Calculated properties

r2SCAN run on tetragonal Ti2NiAg (P4/mmm, no. 123) finished: density ρ = 7.278 g/cc, average nearest-neighbor distance ⟨dNN⟩ = 2.630 angstrom, cell length a = 2.744 angstrom, unit cell dimension c = 7.946 angstrom, mean Ti-site bond distance (CN = 13) = 2.822 angstrom
r2SCAN run on Ga4N2AsSb (Pmm2) finished: density ρ = 5.777 g/cc, average nearest-neighbor distance ⟨dNN⟩ = 2.151 angstrom, cell length a = 3.224 angstrom, b lattice parameter = 8.165 angstrom, unit cell dimension c = 5.500 angstrom, Ga–neighbour distance averaged over the 2 closest atoms = 2.063 angstrom
r2SCAN+D3(BJ) run on monoclinic P2SSe2 (C2/m, no. 12) finished: density ρ = 3.797 g/cc, average nearest-neighbor distance ⟨dNN⟩ = 2.250 angstrom, cell length a = 13.59 angstrom, b lattice parameter = 3.502 angstrom, unit cell dimension c = 9.275 angstrom, lattice angle β of the conventional cell = 93.27 °
r2SCAN run on Ca2Pd3In (R-3m) finished: density ρ = 7.026 g/cc, average nearest-neighbor distance ⟨dNN⟩ = 2.852 angstrom, cell length a = 5.711 angstrom, unit cell dimension c = 12.91 angstrom, mean In-site bond distance (CN = 6) = 2.710 angstrom
r2SCAN run on Ga2AlN2Sb (P3m1) finished: density ρ = 5.310 g/cc, average nearest-neighbor distance ⟨dNN⟩ = 2.067 angstrom, cell length a = 3.130 angstrom, unit cell dimension c = 11.66 angstrom, mean Sb-site bond distance (CN = 4) = 3.037 angstrom
r2SCAN run on TiRh3 (Pm-3m), +3% uniaxial strain along [001] finished: density ρ = 10.50 g/cc, average nearest-neighbor distance ⟨dNN⟩ = 2.676 angstrom, minimum first-shell distance around Ti = 2.676 angstrom, d_max from Ti to its first coordination shell = 2.730 angstrom, mean transverse strain ε_trans = -0.929 % [experiment: unstrained TiRh3 (Pm-3m): density = 10.51 g/cm³]
r2SCAN run on monoclinic Ca2Si3O8 (C2/m, no. 12) finished: density ρ = 3.599 g/cc, average nearest-neighbor distance ⟨dNN⟩ = 1.835 angstrom, cell length a = 10.99 angstrom, b lattice parameter = 5.586 angstrom, unit cell dimension c = 4.666 angstrom, lattice angle β of the conventional cell = 109.7 °
r2SCAN run on cubic Ni3Ag (Pm-3m, no. 221) finished: density ρ = 9.716 g/cc, average nearest-neighbor distance ⟨dNN⟩ = 2.579 angstrom, cell length a = 3.647 angstrom, mean Ag-site bond distance (CN = 12) = 2.579 angstrom
r2SCAN run on tetragonal Pb4HgS3Se2 (I4mm, no. 107) finished: density ρ = 7.966 g/cc, average nearest-neighbor distance ⟨dNN⟩ = 2.853 angstrom, cell length a = 4.242 angstrom, unit cell dimension c = 29.73 angstrom, mean Hg-site bond distance (CN = 6) = 2.931 angstrom
HSE06 run on BaHfN2 (I-42d) finished: density ρ = 7.463 g/cc, average nearest-neighbor distance ⟨dNN⟩ = 2.230 angstrom, cell length a = 5.939 angstrom, unit cell dimension c = 8.677 angstrom, mean Hf-site bond distance (CN = 4) = 2.055 angstrom
HSE06+D3 run on monoclinic YHSeS (Pm, no. 6) finished: density ρ = 3.574 g/cc, average nearest-neighbor distance ⟨dNN⟩ = 2.081 angstrom, cell length a = 5.497 angstrom, b lattice parameter = 4.090 angstrom, unit cell dimension c = 8.306 angstrom, lattice angle β of the conventional cell = 90.19 °
r2SCAN run on tetragonal Cr2Pt4NiPd (I4/mmm, no. 139) finished: density ρ = 15.30 g/cc, average nearest-neighbor distance ⟨dNN⟩ = 2.711 angstrom, cell length a = 5.480 angstrom, unit cell dimension c = 7.585 angstrom, Ni–neighbour distance averaged over the 12 closest atoms = 2.721 angstrom, Pd–neighbour distance averaged over the 12 closest atoms = 2.721 angstrom
r2SCAN run on rhombohedral CdIn4As4Se (R3m, no. 160) finished: density ρ = 5.519 g/cc, average nearest-neighbor distance ⟨dNN⟩ = 2.630 angstrom, cell length a = 4.321 angstrom, unit cell dimension c = 53.05 angstrom, mean Cd-site bond distance (CN = 4) = 2.673 angstrom
r2SCAN run on tetragonal Li2ScAlO4 (I-42m, no. 121) finished: density ρ = 2.872 g/cc, average nearest-neighbor distance ⟨dNN⟩ = 1.849 angstrom, cell length a = 4.553 angstrom, unit cell dimension c = 8.358 angstrom, mean Sc-site bond distance (CN = 8) = 2.546 angstrom
HSE06 run on rhombohedral Ca3Ta2O8 (R-3m, no. 166) finished: density ρ = 5.338 g/cc, average nearest-neighbor distance ⟨dNN⟩ = 1.943 angstrom, cell length a = 5.941 angstrom, unit cell dimension c = 18.62 angstrom, mean first-shell distance at the Ca site = 2.365 angstrom
r2SCAN run on monoclinic La4In4SeS (C2/m, no. 12) finished: density ρ = 6.485 g/cc, average nearest-neighbor distance ⟨dNN⟩ = 2.952 angstrom, cell length a = 15.98 angstrom, b lattice parameter = 4.595 angstrom, unit cell dimension c = 7.961 angstrom, lattice angle β of the conventional cell = 99.52 °
r2SCAN run on monoclinic Ag3In2GaTe6 (C2, no. 5) finished: density ρ = 5.842 g/cc, average nearest-neighbor distance ⟨dNN⟩ = 2.735 angstrom, cell length a = 14.57 angstrom, b lattice parameter = 6.330 angstrom, unit cell dimension c = 9.124 angstrom, lattice angle β of the conventional cell = 110.3 °
r2SCAN run on monoclinic Ru4CN2O (P2/m, no. 10) finished: density ρ = 9.447 g/cc, average nearest-neighbor distance ⟨dNN⟩ = 2.099 angstrom, cell length a = 4.822 angstrom, b lattice parameter = 3.181 angstrom, unit cell dimension c = 5.642 angstrom, lattice angle β of the conventional cell = 110.8 °
r2SCAN run on L12 Pt3Ag, ε_[001] = +0.8%, uniaxial finished: density ρ = 18.39 g/cc, average nearest-neighbor distance ⟨dNN⟩ = 2.797 angstrom, minimum first-shell distance around Ag = 2.797 angstrom, d_max from Ag to its first coordination shell = 2.813 angstrom, mean transverse strain ε_trans = -0.326 %
r2SCAN run on orthorhombic In3As2Sb (Cmc2_1, no. 36) finished: density ρ = 5.562 g/cc, average nearest-neighbor distance ⟨dNN⟩ = 2.676 angstrom, cell length a = 4.418 angstrom, b lattice parameter = 22.94 angstrom, unit cell dimension c = 7.258 angstrom, mean In-site bond distance (CN = 4) = 2.712 angstrom
r2SCAN run on rhombohedral GeNb3C3Sn (R3m, no. 160) finished: density ρ = 6.387 g/cc, average nearest-neighbor distance ⟨dNN⟩ = 2.148 angstrom, cell length a = 3.402 angstrom, unit cell dimension c = 39.39 angstrom, mean first-shell distance at the Nb site = 2.077 angstrom
r2SCAN run on orthorhombic Ti2MnB2 (Cmmm, no. 65) finished: density ρ = 5.492 g/cc, average nearest-neighbor distance ⟨dNN⟩ = 2.103 angstrom, cell length a = 3.022 angstrom, b lattice parameter = 11.03 angstrom, unit cell dimension c = 3.125 angstrom, mean Mn-site bond distance (CN = 2) = 2.290 angstrom
HSE06 run on orthorhombic CsCu2VS4 (Ama2, no. 40) finished: density ρ = 3.637 g/cc, average nearest-neighbor distance ⟨dNN⟩ = 2.371 angstrom, cell length a = 7.631 angstrom, b lattice parameter = 19.23 angstrom, unit cell dimension c = 5.464 angstrom, Cs–neighbour distance averaged over the 19 closest atoms = 4.065 angstrom
r2SCAN run on tetragonal Y3Ir2Zn (P4/mmm, no. 123) finished: density ρ = 9.556 g/cc, average nearest-neighbor distance ⟨dNN⟩ = 2.973 angstrom, cell length a = 3.441 angstrom, unit cell dimension c = 10.52 angstrom, mean Zn-site bond distance (CN = 14) = 3.240 angstrom